Calculated properties

orthorhombic SrCuO2, (001)-oriented surface, 8.0 Å thin film by LDA+U -> ionization potential 4.58 eV
r-BN, nanosheet, number of layers: 1 by rev-vdW-DF2 -> ionization potential 5.97 eV
NiWO4 (P2/c), (001) surface, 9.9 Å film by revPBE -> ionization potential 6.90 eV
tetragonal LaCuOSe (P4/nmm), (100)-oriented surface, 8.0 Å thin film by DFT-PBEsol -> ionization potential 3.66 eV
epsilon-MoO3, nanosheet, number of layers: 3 by DFT-PBEsol -> ionization potential 8.45 eV [experimental value: MoO3 (Pnma): ionisation energy = 9.5 eV]
trigonal B3N2P (P3m1), (11-20)-oriented surface, 5.5 Å thin film by DFT-PBE -> ionization potential 5.05 eV
alpha-quartz SiO2, (0001)-oriented surface, 9.1 Å thin film by TPSS -> ionization potential 8.40 eV [experimental value: SiO2 (amorphous): ionisation energy = 9.4 eV]
α-SnS (Pnma), (010)-oriented surface, 8.1 Å thin film by revPBE -> ionization potential 5.00 eV [experimental value: SnS (Pnma): ionisation energy = 4.71 eV (single crystal, 300 K, XPS)]